First-principles data

Within AM05, V2GaB (P6_3/mmc, hexagonal) is found to have an average DOS within approximately ±0.2 eV of the Fermi level of 0.351 states/eV per atom.

Within rVV10, CH3F2NOS (P-1, triclinic) (under 0.5 GPa) (remark: doubtful) is found to have a hole eff. mass (directional harmonic avg.) of 5.234 m₀.

Within r²SCAN, Ag2CdSnSe4 (Fmm2, orthorhombic) is found to have a volume per atom of 28.0 Å³ per atom.

Within MACE-MPA-0 (machine-learned potential), Mg3Be2Se2Te3 (Imm2, orthorhombic) is found to have a Hill shear modulus of 16.54 GPa, an E_Hill of 44.55 GPa, a Hill-averaged Poisson ratio of 0.347, a longitudinal sound speed in the polycrystalline material of 4.234 km/s, an aggregate shear-wave velocity VS of 2.051 km/s and an elastic-constant Debye temperature TD of 229.7 K.

Within SevenNet-0 (machine-learned potential), Mo15Co (Pm-3m, cubic) (+0.75% strain applied along the [111] axis) is found to have a volume per atom of 15.6 Å³ per atom.

Within DFT-LDA, Ge2SSe (Pmc2_1, orthorhombic) (remark: doubtful: it relaxed to a cell whose proportions differ from the given one's by over 8%) is found to have a conduction-band effective mass of 0.18 m₀.

Within r²SCAN, WAu3 (Pmmn, orthorhombic) (-0.75% strain applied along the [010] axis) is found to have a volume per atom of 16.9 Å³ per atom.

Si3NbC2N2 (R3m, rhombohedral) was studied in GGA-PBEsol, where its formation energy equals -0.19 eV/atom.

Within MACE-MPA-0 (machine-learned potential), Co6Rh (C2/m, monoclinic) is found to have a lowest Γ-point phonon frequency excluding acoustic modes (imaginary reported as negative) of 113.0 1/cm.

PbPd6Bi (P4/mmm) was studied in PET-MAD-S 1.6 (machine-learned potential), where its volume per atom equals 17.2 Å³ per atom.

La2CuP2O (C2/m) (-0.5% biaxial strain in the (001) plane) was studied in r²SCAN, where its volume per atom equals 20.0 Å³ per atom.

Within TM, Ca2ScBiO6 (Fm-3m, cubic) is found to have a formation energy of -2.40 eV/atom.

Within HSE, La2Y3ScO9 (P3m1, trigonal) is found to have a computed band-gap energy of 4.83 eV.

wurtzite ZnS (P6_3mc, hexagonal) (wurtzite starting geometry) was studied in DFT-LDA (remark: doubtful: it includes the strain energy of another functional's geometry), where its energy relative to the P3m1 phase equals 2.98 meV per atom.

Within GGA-PBEsol, Li2HgSiSe4 (C2, monoclinic) is found to have a volume per atom of 23.9 Å³ per atom.

Within PBE0, RbKMgSnTe4 (P422) is found to have a computed band-gap energy of 2.15 eV.